DFT results

formula	space group	method	result
BaTh(PO4)2	C2	r²SCAN + spin-orbit coupling	valence spin splitting 16 meV; valence spin splitting coefficient α 0.16 eV Å; conduction spin splitting 67 meV
monoclinic GaAgP₂S₆	C2, monoclinic	r²SCAN + spin-orbit coupling	valence spin splitting 0.00 meV; conduction spin splitting 0.00 meV
trigonal SnLi₂N₂	P3̄m1, trigonal	r²SCAN + spin-orbit coupling	valence spin splitting 0.00 meV; valence spin splitting coefficient α 0.00 eV Å; conduction spin splitting 0.00 meV; conduction spin splitting coefficient α 0.00 eV Å
trigonal PbIrRbH₆	P3m1, trigonal	r²SCAN + spin-orbit coupling	valence spin splitting 160 meV; conduction spin splitting 74 meV; conduction spin splitting coefficient α 0.58 eV Å
monoclinic C₁₁H₁₄N₂O	C2/c, monoclinic	r²SCAN + spin-orbit coupling	valence spin splitting 0.00 meV; valence spin splitting coefficient α 0.00 eV Å; conduction spin splitting 0.00 meV; conduction spin splitting coefficient α 0.00 eV Å
orthorhombic SnZnCu₂Se₂S₂	Fmm2, orthorhombic	r²SCAN + spin-orbit coupling	valence spin splitting 7 meV; valence spin splitting coefficient α 0.61 eV Å; conduction spin splitting 16 meV; conduction spin splitting coefficient α 1.0 eV Å
CsSrAsSe4	P21/m	r²SCAN + spin-orbit coupling	valence spin splitting 0.00 meV; valence spin splitting coefficient α 0.00 eV Å; conduction spin splitting 0.00 meV; conduction spin splitting coefficient α 0.00 eV Å
Li3RhH6	Pnma	r²SCAN + spin-orbit coupling	valence spin splitting 0.00 meV; valence spin splitting coefficient α 0.00 eV Å; conduction spin splitting 0.00 meV; conduction spin splitting coefficient α 0.00 eV Å
rhombohedral Ca₈AsP₃Br₄	R3̄m, rhombohedral	r²SCAN + spin-orbit coupling	valence spin splitting 0.00 meV; valence spin splitting coefficient α 0.00 eV Å; conduction spin splitting 0.00 meV; conduction spin splitting coefficient α 0.00 eV Å
K2NaInH6	Fm-3m	r²SCAN + spin-orbit coupling	valence spin splitting 0.00 meV; valence spin splitting coefficient α 0.00 eV Å; conduction spin splitting 0.00 meV; conduction spin splitting coefficient α 0.00 eV Å
CsBeBr3	C2/m	r²SCAN + spin-orbit coupling	valence spin splitting 0.00 meV; valence spin splitting coefficient α 0.00 eV Å; conduction spin splitting 0.00 meV; conduction spin splitting coefficient α 0.00 eV Å
BaTiO3	P21/m	r²SCAN + spin-orbit coupling	valence spin splitting 0.00 meV; valence spin splitting coefficient α 0.00 eV Å; conduction spin splitting 0.00 meV; conduction spin splitting coefficient α 0.00 eV Å
monoclinic C₆H₄CdNO₅P	P2₁/c, monoclinic	r²SCAN + spin-orbit coupling	valence spin splitting 0.00 meV; valence spin splitting coefficient α 0.00 eV Å; conduction spin splitting 0.00 meV; conduction spin splitting coefficient α 0.00 eV Å
monoclinic P₄S₆ (tetraphosphorus hexasulfide)	P2₁/m, monoclinic	r²SCAN + spin-orbit coupling	valence spin splitting 0.00 meV; valence spin splitting coefficient α 0.00 eV Å; conduction spin splitting 0.00 meV; conduction spin splitting coefficient α 0.00 eV Å
monoclinic C₁₆H₁₀N₄O₈Zn₂	P2₁/c, monoclinic	r²SCAN + spin-orbit coupling	valence spin splitting 0.00 meV; valence spin splitting coefficient α 0.00 eV Å; conduction spin splitting 0.00 meV; conduction spin splitting coefficient α 0.00 eV Å
cubic Cs₂PdCl₆ (cesium hexachloropalladate(IV))	Fm3̄m, cubic	r²SCAN + spin-orbit coupling	valence spin splitting 0.00 meV; valence spin splitting coefficient α 0.00 eV Å; conduction spin splitting 0.00 meV; conduction spin splitting coefficient α 0.00 eV Å
tetragonal Sn₂InI₅	I4/mcm, tetragonal	r²SCAN + spin-orbit coupling	valence spin splitting 0.00 meV; valence spin splitting coefficient α 0.00 eV Å; conduction spin splitting 0.00 meV; conduction spin splitting coefficient α 0.00 eV Å
cubic CsXeF₇ (cesium heptafluoroxenate)	P2₁3, cubic	r²SCAN + spin-orbit coupling	valence spin splitting 2 meV; conduction spin splitting 18 meV; conduction spin splitting coefficient α 0.08 eV Å
orthorhombic SnCdSBr₂	Cmcm, orthorhombic	r²SCAN + spin-orbit coupling	valence spin splitting 0.00 meV; valence spin splitting coefficient α 0.00 eV Å; conduction spin splitting 0.00 meV; conduction spin splitting coefficient α 0.00 eV Å
PbBeF4	Pnma	r²SCAN + spin-orbit coupling	valence spin splitting 0.00 meV; valence spin splitting coefficient α 0.00 eV Å; conduction spin splitting 0.00 meV; conduction spin splitting coefficient α 0.00 eV Å
rhombohedral WHf₃Ca₃N₈	R3̄m, rhombohedral	r²SCAN + spin-orbit coupling	valence spin splitting 0.00 meV; valence spin splitting coefficient α 0.00 eV Å; conduction spin splitting 0.00 meV; conduction spin splitting coefficient α 0.00 eV Å
Rb6OTe2	P-3m1	r²SCAN + spin-orbit coupling	valence spin splitting 0.00 meV; valence spin splitting coefficient α 0.00 eV Å; conduction spin splitting 0.00 meV; conduction spin splitting coefficient α 0.00 eV Å
trigonal MoTaKO₆	P3, trigonal	r²SCAN + spin-orbit coupling	valence spin splitting 36 meV; valence spin splitting coefficient α 0.16 eV Å; conduction spin splitting 24 meV
orthorhombic Ta₃LaSr₂O₁₁	Immm, orthorhombic	r²SCAN + spin-orbit coupling	valence spin splitting 0.00 meV; valence spin splitting coefficient α 0.00 eV Å; conduction spin splitting 0.00 meV; conduction spin splitting coefficient α 0.00 eV Å